| Compound | Space group | System | Method | Remark | Result |
|---|---|---|---|---|---|
| first reaction intermediate for HF2⁻(aq) cleaving the Si-Si bond of Si(OH)3-Si(SiH3)3 (a silicon cluster model) | - | 3 further explicit waters, etchant at 1 mol/L, associative path; at this point: adduct | B3LYP-D4/C-PCM | - | interatomic distance r(Si-Si) for the bond to the departing group 2.359 angstrom; internuclear separation R(Si–F) of the new bond 1.767 angstrom; angle subtended at the central atom by the added group and the leaving group 88 ° |
| amorphous form of Ga2O3 | - | Ga atom (neighbours O at 1.78, 1.80, 1.87 and 1.90 Å; nearest metal Ga at 2.99 Å; 2.41 Å from the defect) at interstitial H (charge +1; as a hydroxyl; nearest metals Ga at 2.4 Å, Ga at 2.4 Å, Ga at 2.8 Å, Ga at 3.0 Å and Ga at 3.3 Å) | DFT (r2SCAN) | such values missed their lab check; a learned potential made the glass | gallium-71 quadrupolar coupling C_Q 24.6 MHz; asymmetry parameter η of the electric field gradient tensor 0.62 |
| tungsten monocarbide | P-6m2, hexagonal | bound F–vacancy pair, with the vacancy on the C site,, F coordinated by 6 W and 8 C | DFT (r2SCAN) | - | lowest of the three local vibrational mode energies of F (host atoms fixed) 43 meV; intermediate ħω of the three localized F modes in a rigid host lattice 43 meV; highest of the three localised-mode energies of fluorine (frozen host) 43 meV |
| single aluminum vacancy near the interface of fully strained Al0.5Ga0.5N on (0001)-oriented GaN | - | interface 1 (Ga-polar (0001) GaN vs Al0.5Ga0.5N), 4.1 Å into Al0.5Ga0.5N, 4 N nearest neighbours | hybrid DFT (HSE06) | one site in one model; a metastable level; the defect moves or rebonds away from this site; not converged with the cell's size; this method missed its lab check | trap energy E_T − E_V for the +3/+2 transition, with respect to the GaN valence band 1.09 eV; trap level (+3/+2) below E_C of GaN 2.12 eV; trap energy E_T − E_V for the +3/+2 transition, with respect to the Al0.5Ga0.5N valence band 1.36 eV; trap level (+3/+2) below E_C of Al0.5Ga0.5N 2.79 eV |